Q: What does DD-r2SCAN give for a C self-interstitial in cubic diamond (carbon) (total magnetization (μB): 1 for q = -1, 0 for q = -2, metastable minimum for q = -1) (remark: such values missed their lab check)?
A: The lattice relaxation energy in charge state -1, starting from the relaxed structure of charge state -2 is 0.08 eV, the Huang–Rhys factor on the q = -1 potential energy surface, starting from the q = -2 structure is 0.87, the effective phonon frequency ħΩ for charge state -1 in the -1/-2 configuration coordinate diagram is 89 meV, the lattice relaxation energy in charge state -2, starting from the relaxed structure of charge state -1 is 0.08 eV, the Huang–Rhys factor on the q = -2 potential energy surface, starting from the q = -1 structure is 0.86 and the effective phonon frequency ħΩ for charge state -2 in the -1/-2 configuration coordinate diagram is 90 meV.

Q: What does HISS give for a Te-site vacancy in sphalerite zinc telluride (total magnetic moment 1 μB for q = +1 and 0 μB for q = 0) (remark: one charge is never the lowest (negative U); such values missed their lab check)?
A: The lattice relaxation energy in charge state 0, starting from the relaxed structure of charge state +1 is 1.32 eV.

Task: estimate the DD-r2SCAN result for interstitial Fe in monoclinic hafnium oxide (total magnetic moment 2 μB for q = 0 and 1 μB for q = -1) (remark: a lower electronic state was found; such values missed their lab check).
Answer: lattice relaxation energy in charge state 0, starting from the relaxed structure of charge state -1 0.85 eV, Huang–Rhys factor on the q = 0 potential energy surface, starting from the q = -1 structure 32, effective phonon frequency ħΩ for charge state 0 in the 0/-1 configuration coordinate diagram 20 meV, lattice relaxation energy in charge state -1, starting from the relaxed structure of charge state 0 1.10 eV, Huang–Rhys factor on the q = -1 potential energy surface, starting from the q = 0 structure 36 and effective phonon frequency ħΩ for charge state -1 in the 0/-1 configuration coordinate diagram 25 meV

Task: estimate the DD-r2SCAN result for interstitial N in β-silicon carbide (total magnetic moment 1 μB for q = 0 and 0 μB for q = -1) (remark: a lower electronic state was found; such values missed their lab check).
Answer: lattice relaxation energy in charge state 0, starting from the relaxed structure of charge state -1 0.82 eV, Huang–Rhys factor on the q = 0 potential energy surface, starting from the q = -1 structure 20, effective phonon frequency ħΩ for charge state 0 in the 0/-1 configuration coordinate diagram 39 meV, lattice relaxation energy in charge state -1, starting from the relaxed structure of charge state 0 1.07 eV, Huang–Rhys factor on the q = -1 potential energy surface, starting from the q = 0 structure 17 and effective phonon frequency ħΩ for charge state -1 in the 0/-1 configuration coordinate diagram 59 meV

Q: What does HSE06 hybrid DFT give for Sn on In's site next to a vacancy of O in bixbyite In2O3 (space group Ia-3) (on the In site with 6 O neighbours at a mean 2.19 Å, net spin 0 μB at charge +3 and 1 μB at charge +2) (remark: one charge is never the lowest (negative U); the pair isn't bound at some charges; from an extrapolated curve; such values missed their lab check)?
A: The lattice relaxation energy in charge state +2, starting from the relaxed structure of charge state +3 is 0.47 eV and the Huang–Rhys factor on the q = +2 potential energy surface, starting from the q = +3 structure is 17.

Task: estimate the HSE06 hybrid DFT result for an Al-on-N antisite defect in wurtzite aluminum nitride (space group P6_3mc) (total magnetization (μB): 1 for q = +3, 0 for q = +2, metastable minimum for q = +2) (remark: one charge is never the lowest (negative U); such values missed their lab check).
Answer: lattice relaxation energy in charge state +3, starting from the relaxed structure of charge state +2 0.83 eV, Huang–Rhys factor on the q = +3 potential energy surface, starting from the q = +2 structure 17, effective phonon frequency ħΩ for charge state +3 in the +3/+2 configuration coordinate diagram 42 meV, lattice relaxation energy in charge state +2, starting from the relaxed structure of charge state +3 0.85 eV, Huang–Rhys factor on the q = +2 potential energy surface, starting from the q = +3 structure 17 and effective phonon frequency ħΩ for charge state +2 in the +3/+2 configuration coordinate diagram 43 meV

Task: estimate the DD-r2SCAN result for Co at the Y position in cubic yttrium oxide (6-fold O-coordinated Y site, mean distance 2.28 Å, total magnetic moment 5 μB for q = +3 and 6 μB for q = +2) (remark: the same atoms are lower as another defect; may be a broken-symmetry spin state; the spin is unsure; a lower electronic state was found; such values missed their lab check).
Answer: lattice relaxation energy in charge state +3, starting from the relaxed structure of charge state +2 1.32 eV, Huang–Rhys factor on the q = +3 potential energy surface, starting from the q = +2 structure 35, effective phonon frequency ħΩ for charge state +3 in the +3/+2 configuration coordinate diagram 32 meV, lattice relaxation energy in charge state +2, starting from the relaxed structure of charge state +3 1.39 eV, Huang–Rhys factor on the q = +2 potential energy surface, starting from the q = +3 structure 36 and effective phonon frequency ħΩ for charge state +2 in the +3/+2 configuration coordinate diagram 34 meV

Q: What does HSE06 hybrid DFT give for C on Ge's site next to P on Ge's site in diamond-cubic Ge (space group Fd-3m) (net spin 0 μB at charge +1 and 1 μB at charge 0) (remark: a lower electronic state was found; the pair isn't bound at some charges; such values missed their lab check)?
A: The lattice relaxation energy in charge state +1, starting from the relaxed structure of charge state 0 is 0.83 eV.

Q: What does HISS give for interstitial H in zinc-blende ZnS (space group F-43m) (net spin 1 μB at charge 0 and 0 μB at charge -1) (remark: one charge is never the lowest (negative U); such values missed their lab check)?
A: The lattice relaxation energy in charge state 0, starting from the relaxed structure of charge state -1 is 1.09 eV, the Huang–Rhys factor on the q = 0 potential energy surface, starting from the q = -1 structure is 61, the effective phonon frequency ħΩ for charge state 0 in the 0/-1 configuration coordinate diagram is 17 meV, the lattice relaxation energy in charge state -1, starting from the relaxed structure of charge state 0 is 1.08 eV, the Huang–Rhys factor on the q = -1 potential energy surface, starting from the q = 0 structure is 52 and the effective phonon frequency ħΩ for charge state -1 in the 0/-1 configuration coordinate diagram is 20 meV.

Task: estimate the DD-r2SCAN result for Co at the Al position in α-alumina (space group R-3c) (total magnetization (μB): 2 for q = 0, 3 for q = -1, metastable minimum for q = 0) (remark: a lower electronic state was found; such values missed their lab check).
Answer: lattice relaxation energy in charge state 0, starting from the relaxed structure of charge state -1 1.37 eV, Huang–Rhys factor on the q = 0 potential energy surface, starting from the q = -1 structure 20, effective phonon frequency ħΩ for charge state 0 in the 0/-1 configuration coordinate diagram 61 meV, lattice relaxation energy in charge state -1, starting from the relaxed structure of charge state 0 1.47 eV, Huang–Rhys factor on the q = -1 potential energy surface, starting from the q = 0 structure 22 and effective phonon frequency ħΩ for charge state -1 in the 0/-1 configuration coordinate diagram 59 meV

Q: What does DD-r2SCAN give for B on Ga's site next to Fe on Ga's site in wurtzite GaN (space group P63mc) (net spin 5 μB at charge 0 and 4 μB at charge -1) (remark: such values missed their lab check)?
A: The lattice relaxation energy in charge state 0, starting from the relaxed structure of charge state -1 is 0.58 eV, the Huang–Rhys factor on the q = 0 potential energy surface, starting from the q = -1 structure is 8.7, the effective phonon frequency ħΩ for charge state 0 in the 0/-1 configuration coordinate diagram is 61 meV, the lattice relaxation energy in charge state -1, starting from the relaxed structure of charge state 0 is 0.56 eV, the Huang–Rhys factor on the q = -1 potential energy surface, starting from the q = 0 structure is 8.8 and the effective phonon frequency ħΩ for charge state -1 in the 0/-1 configuration coordinate diagram is 58 meV.

Task: estimate the DD-r2SCAN result for Tc on Ti's site in rutile TiO2 (space group P42/mnm) (net spin 1 μB at charge +2 and 2 μB at charge +1) (remark: depends on the cell's size; such values missed their lab check).
Answer: lattice relaxation energy in charge state +2, starting from the relaxed structure of charge state +1 0.86 eV, Huang–Rhys factor on the q = +2 potential energy surface, starting from the q = +1 structure 19, effective phonon frequency ħΩ for charge state +2 in the +2/+1 configuration coordinate diagram 36 meV, lattice relaxation energy in charge state +1, starting from the relaxed structure of charge state +2 0.91 eV, Huang–Rhys factor on the q = +1 potential energy surface, starting from the q = +2 structure 21 and effective phonon frequency ħΩ for charge state +1 in the +2/+1 configuration coordinate diagram 35 meV

Task: estimate the HSE06 hybrid DFT result for interstitial O next to interstitial O in InGaZnO4 (space group P2/m) (with its cations ordered, net spin 0 μB at charge +2 and 1 μB at charge +1, in a metastable form at charge +2) (remark: a lower electronic state was found; one charge is never the lowest (negative U); the pair isn't bound at some charges; such values missed their lab check).
Answer: lattice relaxation energy in charge state +2, starting from the relaxed structure of charge state +1 1.26 eV

Q: What does HSE06 hybrid DFT give for an O self-interstitial in ordered Hf0.5Zr0.5O2 (space group Pc) (total magnetization (μB): 0 for q = +2, 1 for q = +1, metastable minimum for q = +2) (remark: one charge is never the lowest (negative U); from an extrapolated curve; such values missed their lab check)?
A: The lattice relaxation energy in charge state +2, starting from the relaxed structure of charge state +1 is 1.54 eV.

Task: estimate the HISS result for Hg at the Mg position in periclase (magnesium oxide) (total magnetic moment 1 μB for q = +1 and 0 μB for q = 0) (remark: such values missed their lab check).
Answer: lattice relaxation energy in charge state +1, starting from the relaxed structure of charge state 0 1.11 eV, Huang–Rhys factor on the q = +1 potential energy surface, starting from the q = 0 structure 17, effective phonon frequency ħΩ for charge state +1 in the +1/0 configuration coordinate diagram 58 meV, lattice relaxation energy in charge state 0, starting from the relaxed structure of charge state +1 1.28 eV, Huang–Rhys factor on the q = 0 potential energy surface, starting from the q = +1 structure 19 and effective phonon frequency ħΩ for charge state 0 in the +1/0 configuration coordinate diagram 62 meV

Task: estimate the HSE06 hybrid DFT result for a defect pair of C at the O position and F at the O position in α-quartz silica (total magnetic moment 0 μB for q = +1 and 1 μB for q = 0) (remark: such values missed their lab check).
Answer: lattice relaxation energy in charge state +1, starting from the relaxed structure of charge state 0 1.07 eV, Huang–Rhys factor on the q = +1 potential energy surface, starting from the q = 0 structure 25, effective phonon frequency ħΩ for charge state +1 in the +1/0 configuration coordinate diagram 33 meV, lattice relaxation energy in charge state 0, starting from the relaxed structure of charge state +1 1.26 eV, Huang–Rhys factor on the q = 0 potential energy surface, starting from the q = +1 structure 27 and effective phonon frequency ħΩ for charge state 0 in the +1/0 configuration coordinate diagram 38 meV

Q: What does HISS give for a defect pair of O at the N position and interstitial H in β-silicon nitride (3-coordinate N site, mean N–Si bond length 1.74 Å, spin-only moments 0 μB (charge -2) and 1 μB (charge -3), charge -2 in a higher-lying local minimum) (remark: it has rearranged away from the named sites; one charge is never the lowest (negative U); the pair isn't bound at some charges; such values missed their lab check)?
A: The lattice relaxation energy in charge state -2, starting from the relaxed structure of charge state -3 is 1.41 eV, the Huang–Rhys factor on the q = -2 potential energy surface, starting from the q = -3 structure is 29, the effective phonon frequency ħΩ for charge state -2 in the -2/-3 configuration coordinate diagram is 44 meV, the lattice relaxation energy in charge state -3, starting from the relaxed structure of charge state -2 is 1.40 eV, the Huang–Rhys factor on the q = -3 potential energy surface, starting from the q = -2 structure is 30 and the effective phonon frequency ħΩ for charge state -3 in the -2/-3 configuration coordinate diagram is 41 meV.

Q: What does DD-r2SCAN give for a defect pair of Be at the Ga position and an As-site vacancy in zinc blende gallium arsenide (space group F-43m) (total magnetization (μB): 0 for q = 0, 1 for q = -1, metastable minimum for q = 0) (remark: one charge is never the lowest (negative U); such values missed their lab check)?
A: The lattice relaxation energy in charge state 0, starting from the relaxed structure of charge state -1 is 0.38 eV, the Huang–Rhys factor on the q = 0 potential energy surface, starting from the q = -1 structure is 32, the effective phonon frequency ħΩ for charge state 0 in the 0/-1 configuration coordinate diagram is 12 meV, the lattice relaxation energy in charge state -1, starting from the relaxed structure of charge state 0 is 0.50 eV, the Huang–Rhys factor on the q = -1 potential energy surface, starting from the q = 0 structure is 39 and the effective phonon frequency ħΩ for charge state -1 in the 0/-1 configuration coordinate diagram is 13 meV.

Q: What does DD-r2SCAN give for B on Be's site in wurtzite BeO (space group P63mc) (net spin 0 μB at charge -1 and 1 μB at charge -2) (remark: it has rearranged away from the named sites; one charge is never the lowest (negative U); from an extrapolated curve; such values missed their lab check)?
A: The lattice relaxation energy in charge state -2, starting from the relaxed structure of charge state -1 is 4.46 eV.

Task: estimate the HISS result for N at the O position in rhombohedral lanthanum aluminate (space group R-3c) (total magnetization (μB): 0 for q = +3, 1 for q = +2, metastable minimum for q = +2) (remark: it has rearranged away from the named sites; one charge is never the lowest (negative U); such values missed their lab check).
Answer: lattice relaxation energy in charge state +3, starting from the relaxed structure of charge state +2 1.49 eV, Huang–Rhys factor on the q = +3 potential energy surface, starting from the q = +2 structure 44, effective phonon frequency ħΩ for charge state +3 in the +3/+2 configuration coordinate diagram 29 meV, effective phonon frequency ħΩ for charge state +2 in the +3/+2 configuration coordinate diagram 30 meV and emission linewidth at 0 K for hole capture by the +2 charge state 0.57 eV

Task: estimate the HISS result for Sn at the Zn position in zinc blende ZnSe (space group F-43m) (total magnetic moment 1 μB for q = +1 and 0 μB for q = 0) (remark: such values missed their lab check).
Answer: lattice relaxation energy in charge state +1, starting from the relaxed structure of charge state 0 0.45 eV, Huang–Rhys factor on the q = +1 potential energy surface, starting from the q = 0 structure 22, effective phonon frequency ħΩ for charge state +1 in the +1/0 configuration coordinate diagram 19 meV, lattice relaxation energy in charge state 0, starting from the relaxed structure of charge state +1 0.48 eV, Huang–Rhys factor on the q = 0 potential energy surface, starting from the q = +1 structure 24 and effective phonon frequency ħΩ for charge state 0 in the +1/0 configuration coordinate diagram 19 meV

Task: estimate the HSE06 hybrid DFT result for F on O's site in Si2N2O (space group Cmc21) (net spin 0 μB at charge +1 and 1 μB at charge 0) (remark: one charge is never the lowest (negative U); such values missed their lab check).
Answer: lattice relaxation energy in charge state +1, starting from the relaxed structure of charge state 0 2.62 eV

Task: estimate the HISS result for N at the O position in rutile tin dioxide (space group P4_2/mnm) (total magnetization (μB): 1 for q = +4, 2 for q = +3, metastable minimum for q = +3) (remark: it has rearranged away from the named sites; the same atoms are lower as another defect; one charge is never the lowest (negative U); from an extrapolated curve; such values missed their lab check).
Answer: lattice relaxation energy in charge state +3, starting from the relaxed structure of charge state +4 0.88 eV and Huang–Rhys factor on the q = +3 potential energy surface, starting from the q = +4 structure 29

Task: estimate the r2SCAN meta-GGA result for a defect pair of Na at the Zn position and an O-site vacancy in zincite (zinc oxide) (total magnetic moment 0 μB for q = +1 and 1 μB for q = 0) (remark: one charge is never the lowest (negative U); one charge would lose its carrier to a band; such values missed their lab check).
Answer: lattice relaxation energy in charge state +1, starting from the relaxed structure of charge state 0 1.11 eV, Huang–Rhys factor on the q = +1 potential energy surface, starting from the q = 0 structure 72, effective phonon frequency ħΩ for charge state +1 in the +1/0 configuration coordinate diagram 13 meV and effective phonon frequency ħΩ for charge state 0 in the +1/0 configuration coordinate diagram 13 meV

Task: estimate the DD-RSH-CAM result for interstitial Al in zinc blende cadmium telluride (space group F-43m) (remark: a lower state may be missing; a charge may not be stable; the guest may have taken a host atom's site; unreliable, as a larger cell changes the relaxation energy greatly; this method missed its lab check on levels).
Answer: E_rel (h⁺ capture at q = +2) 0.30 eV

Q: What does r2SCAN meta-GGA give for Sb at the Hf position in hafnium silicate (HfSiO4) (space group I4_1/amd) (total magnetic moment 1 μB for q = -4 and 0 μB for q = -5) (remark: one charge is never the lowest (negative U); it has rearranged away from the named sites; an unsure charge correction; such values missed their lab check)?
A: The lattice relaxation energy in charge state -4, starting from the relaxed structure of charge state -5 is 1.27 eV, the Huang–Rhys factor on the q = -4 potential energy surface, starting from the q = -5 structure is 37, the effective phonon frequency ħΩ for charge state -4 in the -4/-5 configuration coordinate diagram is 29 meV, the lattice relaxation energy in charge state -5, starting from the relaxed structure of charge state -4 is 1.16 eV, the Huang–Rhys factor on the q = -5 potential energy surface, starting from the q = -4 structure is 33 and the effective phonon frequency ħΩ for charge state -5 in the -4/-5 configuration coordinate diagram is 28 meV.

Task: estimate the HSE06 hybrid DFT result for As at the O position in monoclinic zirconia (space group P2_1/c) (3-fold Zr-coordinated O site, mean distance 2.09 Å, total magnetic moment 1 μB for q = +2 and 0 μB for q = +1) (remark: it has rearranged away from the named sites; one charge is never the lowest (negative U); such values missed their lab check).
Answer: lattice relaxation energy in charge state +2, starting from the relaxed structure of charge state +1 1.05 eV, Huang–Rhys factor on the q = +2 potential energy surface, starting from the q = +1 structure 26, effective phonon frequency ħΩ for charge state +2 in the +2/+1 configuration coordinate diagram 34 meV, lattice relaxation energy in charge state +1, starting from the relaxed structure of charge state +2 0.90 eV, Huang–Rhys factor on the q = +1 potential energy surface, starting from the q = +2 structure 29 and effective phonon frequency ħΩ for charge state +1 in the +2/+1 configuration coordinate diagram 24 meV

Task: estimate the DD-r2SCAN result for Ni at the B position in cubic boron arsenide (space group F-43m) (total magnetic moment 3 μB for q = 0 and 2 μB for q = -1) (remark: such values missed their lab check).
Answer: lattice relaxation energy in charge state 0, starting from the relaxed structure of charge state -1 0.17 eV, Huang–Rhys factor on the q = 0 potential energy surface, starting from the q = -1 structure 8.7, effective phonon frequency ħΩ for charge state 0 in the 0/-1 configuration coordinate diagram 19 meV, lattice relaxation energy in charge state -1, starting from the relaxed structure of charge state 0 0.15 eV, Huang–Rhys factor on the q = -1 potential energy surface, starting from the q = 0 structure 8.0 and effective phonon frequency ħΩ for charge state -1 in the 0/-1 configuration coordinate diagram 19 meV

Q: What does HSE06 hybrid DFT give for a defect pair of a Ge substitutional and a Se substitutional in diamond cubic silicon (total magnetic moment 0 μB for q = +2 and 1 μB for q = +1) (remark: such values missed their lab check)?
A: The lattice relaxation energy in charge state +2, starting from the relaxed structure of charge state +1 is 0.03 eV, the Huang–Rhys factor on the q = +2 potential energy surface, starting from the q = +1 structure is 0.87, the effective phonon frequency ħΩ for charge state +2 in the +2/+1 configuration coordinate diagram is 32 meV, the lattice relaxation energy in charge state +1, starting from the relaxed structure of charge state +2 is 0.03 eV, the Huang–Rhys factor on the q = +1 potential energy surface, starting from the q = +2 structure is 0.87 and the effective phonon frequency ħΩ for charge state +1 in the +2/+1 configuration coordinate diagram is 32 meV.

Q: What does HSE06 hybrid DFT give for Ti at the Bi position in tellurobismuthite (bismuth telluride) (remark: unreliable, as a larger cell changes the relaxation energy greatly; this method missed its lab check on levels)?
A: The structural relaxation energy after a defect of charge +1 captures an electron is 0.20 eV and the average phonon energy for electron capture in charge state +1 is 15 meV.

Q: What does DD-r2SCAN give for Au at the Ga position in β-gallium oxide (6-fold O-coordinated Ga site, mean distance 2.00 Å, total magnetic moment 1 μB for q = -1 and 0 μB for q = -2) (remark: it has rearranged away from the named sites; such values missed their lab check)?
A: The lattice relaxation energy in charge state -1, starting from the relaxed structure of charge state -2 is 1.78 eV and the lattice relaxation energy in charge state -2, starting from the relaxed structure of charge state -1 is 1.98 eV.

Q: What does HISS give for Ag at the In position in cubic indium phosphide (space group F-43m) (total magnetic moment 1 μB for q = -1 and 0 μB for q = -2) (remark: such values missed their lab check)?
A: The lattice relaxation energy in charge state -1, starting from the relaxed structure of charge state -2 is 0.15 eV, the Huang–Rhys factor on the q = -1 potential energy surface, starting from the q = -2 structure is 10, the effective phonon frequency ħΩ for charge state -1 in the -1/-2 configuration coordinate diagram is 13 meV, the lattice relaxation energy in charge state -2, starting from the relaxed structure of charge state -1 is 0.18 eV, the Huang–Rhys factor on the q = -2 potential energy surface, starting from the q = -1 structure is 11 and the effective phonon frequency ħΩ for charge state -2 in the -1/-2 configuration coordinate diagram is 15 meV.